Formula & Space group & Case & Theory & Result \\
\hline
Ta2Si & I4/mcm & -3% biaxial strain in the (001) plane & r2SCAN+rVV10 & density of states within about 0.2 eV of the Fermi energy 0.439 states/eV per atom \\
Ti$_3$MgC & Pm-3m & - & LAK & density of states within about 0.2 eV of the Fermi energy 0.547 states/eV per atom \\
LaInSi2 & P-3m1 & - & SCAN & density of states within about 0.2 eV of the Fermi energy 0.274 states/eV per atom \\
PdCu2In & P4/mmm & - & GGA-PBEsol & density of states within about 0.2 eV of the Fermi energy 0.393 states/eV per atom; mean Fermi speed 7.133 10⁵ m/s; VRH shear modulus G 47.39 GPa; polycrystalline Young's modulus (Hill) 128.4 GPa; C11 192.2 GPa; C12 129.0 GPa \\